| compound | method | remark | log10 of the reverse rate coefficient in s⁻¹ per surface site at 300 °C, for unit coverages of the reacting species |
|---|---|---|---|
| surface dissociation step H2O2(ad) → 2 OH(ad) on molybdenum(110) | harmonic transition-state theory on r2SCAN+rVV10//rev-vdW-DF2 | the same calculation in rev-vdW-DF2 missed its lab check on barriers; no saddle, as the path falls straight to the products; a reactant or product has no intact minimum | -27.3 |
| splitting of adsorbed SiF3I into adsorbed SiF3 and one iodine adatom on the silicon-terminated (10-11) plane of hexagonal MoSi2 | harmonic transition-state theory on rev-vdW-DF2 | this method missed its lab check on barriers; the surface itself rearranges | -1.4 |
| reaction SiH3SiH2* → SiH3* + SiH2* on Si/Ti-terminated C54-TiSi2(131) (axes a < b < c) | harmonic transition-state theory on optB88-vdW//rev-vdW-DF2 | the same calculation in rev-vdW-DF2 missed its lab check on barriers | 5.7 |
| decomposition of adsorbed SiH(CH3)2 to adsorbed SiHCH3 and adsorbed CH3 on the Ru(0001) surface | harmonic transition-state theory on r2SCAN+rVV10//rev-vdW-DF2 | the same calculation in rev-vdW-DF2 missed its lab check on barriers; a bond is so stretched that an adsorbate may be little more than its pieces | 4.0 |